Simulation summary

H adatom on the Ru(0001) surface with an initial H areal density of 13.8 nm⁻², 1.02 nm² cell; rev-vdW-DF2; total net Bader charge summed over the adsorbate atoms: -0.23 e; adsorption-induced work function change: -0.02 eV; largest harmonic frequency of the adsorbed species: 1139 cm^-1
Mo(C6H6)2 on NH2/NH-covered amorphous Si3N4 (4.3 and 4.3 per nm², respectively), coverage 0.86 per nm², intact; r²SCAN+rVV10 (remark: one small patch, and a learned potential made the glass; the surface is metastable, as it has a lower form); q_ads (Bader, net): 0.01 e; E_vac(after adsorption) − E_vac(before adsorption): 0.07 eV
H2 adsorbed on the Mo(110) surface precovered with 3.6 × 10^14 Br atoms/cm², 1.12 nm² cell; rev-vdW-DF2; total net Bader charge summed over the adsorbate atoms: -0.16 e; adsorption-induced work function change: -0.02 eV; largest harmonic frequency of the adsorbed species: 2521 cm^-1
CH3F adsorbed on OH-terminated amorphous SiO2 (4.1 OH nm⁻²), coverage 0.69 per nm², intact; r²SCAN+rVV10 (remark: one small patch, and a learned potential made the glass; the surface is metastable, as it has a lower form); q_ads (Bader, net): 0.01 e; E_vac(after adsorption) − E_vac(before adsorption): 0.14 eV
W(CH3)Cl5 adsorbed on W(110); rev-vdW-DF2 (remark: some starts fell apart, so it may be short-lived); total net Bader charge summed over the adsorbate atoms: -1.40 e; Δφ on adsorption at 1.14 nm² per adsorbate: 0.28 eV; largest harmonic frequency of the adsorbed species: 2907 cm^-1
Ti(cyclo[CCHCHCHCH])(N(CH3)2)3 adsorbed on Si-terminated C54-TiSi2(111); rev-vdW-DF2 (remark: the surface itself rearranges); total net Bader charge summed over the adsorbate atoms: -0.84 e; Δφ on adsorption at 1.82 nm² per adsorbate: -1.41 eV; largest harmonic frequency of the adsorbed species: 3139 cm^-1
surface-bound Ni(CO) on silicon-terminated NiSi2(111); rev-vdW-DF2; total net Bader charge summed over the adsorbate atoms: -0.18 e; Δφ on adsorption at 1.15 nm² per adsorbate: 0.09 eV; largest harmonic frequency of the adsorbed species: 2031 cm^-1
GeH4 adsorbed on Cl-terminated Si(100)-(2×1) with one Cl per dimer atom, coverage 0.85 per nm², intact; r²SCAN+rVV10; q_ads (Bader, net): 0.01 e; E_vac(after adsorption) − E_vac(before adsorption): 0.00 eV
O3 on chlorinated rutile TiO2(110) (2.6 terminal Cl and 2.6 bridging Cl per nm²), coverage 0.87 per nm², intact; r²SCAN+rVV10; q_ads (Bader, net): -0.10 e; E_vac(after adsorption) − E_vac(before adsorption): -0.24 eV
NF3/m-HfO2(-111), hydroxylated (terminal OH: 2.3 nm⁻², bridging OH: 2.3 nm⁻², H2O: 2.3 nm⁻²), coverage 0.76 per nm², intact; r²SCAN+rVV10 (remark: at best metastable, as a reacted form is lower in r2SCAN+rVV10); q_ads (Bader, net): -0.01 e; E_vac(after adsorption) − E_vac(before adsorption): -0.09 eV
cyclo[CH2CH2CH2CH2CH] adsorbed on Ni/Si-terminated NiSi(111); rev-vdW-DF2; total net Bader charge summed over the adsorbate atoms: -0.61 e; Δφ on adsorption at 1.16 nm² per adsorbate: -0.37 eV; largest harmonic frequency of the adsorbed species: 2996 cm^-1
IrF adsorbed on Ir(211) precovered with 5.5 F per nm², 1.09 nm² cell; rev-vdW-DF2; total net Bader charge summed over the adsorbate atoms: -0.01 e; adsorption-induced work function change: 0.19 eV; largest harmonic frequency of the adsorbed species: 631 cm^-1
Mo((CH3)3CNH2)((CH3)3CN)(NH2) adsorbed on Mo/N-terminated β-Mo2N(001); rev-vdW-DF2; total net Bader charge summed over the adsorbate atoms: -0.39 e; Δφ on adsorption at 1.62 nm² per adsorbate: -1.24 eV; largest harmonic frequency of the adsorbed species: 3410 cm^-1
TiCl4 adsorbate on the W-terminated face of bare WC(0001), coverage 1.14 per nm², intact; r²SCAN+rVV10 (remark: at best metastable, as a reacted form is lower in r2SCAN+rVV10); q_ads (Bader, net): -1.21 e; work function change upon adsorption: -0.30 eV
cyclo[CH2CH2CH2CH2CH2CH2CH2CH] adsorbed on Rh(111); rev-vdW-DF2; total net Bader charge summed over the adsorbate atoms: -0.06 e; Δφ on adsorption at 1.01 nm² per adsorbate: -1.01 eV; largest harmonic frequency of the adsorbed species: 2971 cm^-1
Si2Cl6 adsorbed on OH-terminated amorphous Al2O3 (7.2 OH nm⁻²), coverage 0.90 per nm², intact; r²SCAN+rVV10 (remark: one small patch, and a learned potential made the glass; the surface is metastable, as it has a lower form; a bond of the surface opens); q_ads (Bader, net): -0.01 e; E_vac(after adsorption) − E_vac(before adsorption): 0.85 eV
adsorbed SiHN(CH3)2 on Sc–Si-terminated ScSi(010) (lattice constants ordered c < a < b); rev-vdW-DF2 (remark: the program warned about an electronic state); total net Bader charge summed over the adsorbate atoms: -0.82 e; Δφ on adsorption at 1.16 nm² per adsorbate: 0.09 eV; largest harmonic frequency of the adsorbed species: 3003 cm^-1
SiH2Cl2 adsorbed on bare Cu(100), coverage 0.99 per nm², intact; r²SCAN+rVV10 (remark: at best metastable, as a reacted form is lower in r2SCAN+rVV10); q_ads (Bader, net): -0.40 e; work function change upon adsorption: 0.29 eV
atomic fluorine adsorbed on the clean (111) facet of Ni, coverage 1.20 per nm²; r²SCAN+rVV10; q_ads (Bader, net): -0.69 e; work function change upon adsorption: 0.17 eV; absolute net spin population of the adsorbate from Hirshfeld analysis: 0.08 μB
(3-aminopropyl)triethoxysilane adsorbed on TiN(111), with a full layer of O in the places of the next N, and H on one O in three, coverage 0.62 per nm², intact; r²SCAN+rVV10 (remark: an idealized termination; at best metastable, as a reacted form is lower in r2SCAN+rVV10); q_ads (Bader, net): 0.18 e; work function change upon adsorption: -0.59 eV
thiophene adsorbed on bare θ-TaN(0001), ending in Ta, coverage 1.12 per nm², intact; r²SCAN+rVV10 (remark: the surface is metastable, as it has a lower form; at best metastable, as a reacted form is lower in r2SCAN+rVV10); q_ads (Bader, net): -1.80 e; work function change upon adsorption: -1.21 eV